First-principles data

Rb2GeF6 (Cc) was studied in r2SCAN meta-GGA, where its E_hull (compound itself excluded from the hull) equals 177 meV atom⁻¹.